[Boltzmann equation in r²SCAN, with Ge's mass set to 28.1] Ge2 O6 Ti1 in C2/c, temperature: 300, mass of: Ge, mass: 28.1: orientation-averaged phonon thermal conductivity at room temperature from the Boltzmann transport equation using r²SCAN and a modified mass for one element = 3.50 W/m·K, largest eigenvalue of κ_lat (r2SCAN, phonon BTE, T = 300 K, one element's mass altered) = 4.95 W/m·K, κ_lat along the lowest-conductivity axis (T = 300 K, BTE, r²SCAN, mass of one atomic species changed) = 2.62 W/m·K, r2SCAN-BTE phonon thermal conductivity anisotropy factor (highest/lowest direction) at room temperature after changing the atomic mass of one element = 1.89, direction-averaged κL at room temperature without isotope scattering (r2SCAN phonon BTE, modified atomic mass for one element) = 3.52 W/m·K, mean phonon Γ/ω at room temperature (r2SCAN BTE, atomic mass of one species altered) = 2.88 %
[r²SCAN] ordered Mg0.75Cd0.25S in P-43m: maximum directional lattice thermal conductivity at room temperature from the Boltzmann transport equation with r2SCAN = 12.88 W/m·K, increase in κL from natural abundance to isotopically pure at room temperature in r2SCAN = 3.4 %
[Boltzmann equation in r²SCAN] Ba4 O6 Zr1 in R-3c: off-diagonal fraction κOD/κL at room temperature (BTE, r2SCAN) = 19.16 %, max-to-min anisotropy ratio of the phonon thermal conductivity at room temperature from r²SCAN BTE calculations = 1.53, r2SCAN BTE phonon thermal conductivity κph in the direction of poorest heat conduction at room temperature = 1.75 W/m·K, mean fractional phonon linewidth at room temperature from r²SCAN Boltzmann transport calculations = 3.30 %, Tr(κL)/3 at room temperature from DFT (r2SCAN) and the Boltzmann transport equation = 2.05 W/m·K
[r²SCAN] K1 Mn1 Te2 in I-4m2: modulus of rigidity = 9 GPa, modulus of elasticity = 23 GPa
[HSE06] Nb2 O8 Zn1 Zr1 in P2: calculated smallest valence-to-conduction band separation at the same k-point = 5.02 eV, calculated Eg^SOC = 4.96 eV, mass per unit volume = 5.60 g/cm³, ΔE vs. competing phases = 13 meV per atom
[r²SCAN] Bi1 Cu1 Pd1 S3 in P212121: volume = 20.4 Å³ per atom
[r²SCAN] ThOs2Al2B in P4/mmm: volume = 16.5 Å³ per atom
[r²SCAN] Mo1 Sc1 in Pm-3m: net magnetic moment μ = 0.00 μ_B/atom
[revTPSS] Ca1 Cu2 Ni3 in P6/mmm: formation energy = -0.04 eV atom⁻¹
[r²SCAN] N3 Si2 Ti5(01-15) surface in R-3m: γ_surf = 1.86 J m-2
[r²SCAN+rVV10] Ga2 Se2 Te1 in I41md: r2SCAN phonon thermal conductivity in the a direction at room temperature from Boltzmann transport theory = 3.14 W/m·K, κph(300 K) parallel to b from the Peierls–Boltzmann equation at the r²SCAN level = 3.14 W/m·K, lattice thermal conductivity along [001] at room temperature obtained by solving the BTE with r2SCAN force constants = 3.01 W/m·K, κ-weighted median phonon MFP (r2SCAN, BTE, 300 K) = 97.9 nm, isotopically pure average lattice thermal conductivity at room temperature (r2SCAN, BTE) = 3.15 W/m·K, four-phonon scattering fraction for heat-carrying modes at room temperature from the Boltzmann transport equation with r2SCAN = 14.3 %
[r²SCAN] Fe4 Si2 Tb1 in Pnnm (remark: 4f moments left out): net magnetic moment μ = 1.31 μ_B/atom
[r²SCAN] Cu3 In1(0001) surface in P63/mmc: work function = 4.63 eV
[HSE06] Cd2 N4 Si1 Sn1 in Pmn21: volume = 13.5 Å³ per atom
[r²SCAN+rVV10] Zn2TeSe in R3m: r2SCAN phonon thermal conductivity in the a direction at room temperature from Boltzmann transport theory = 12.27 W/m·K, κph(300 K) parallel to b from the Peierls–Boltzmann equation at the r²SCAN level = 12.27 W/m·K, lattice thermal conductivity along [001] at room temperature obtained by solving the BTE with r2SCAN force constants = 11.51 W/m·K, κ-weighted median phonon MFP (r2SCAN, BTE, 300 K) = 99.3 nm, isotopically pure average lattice thermal conductivity at room temperature (r2SCAN, BTE) = 12.54 W/m·K, four-phonon scattering fraction for heat-carrying modes at room temperature from the Boltzmann transport equation with r2SCAN = 17.6 %
[r²SCAN] Ge1 Sc3 Te2 in R-3m: modulus of rigidity = 45 GPa, modulus of elasticity = 110 GPa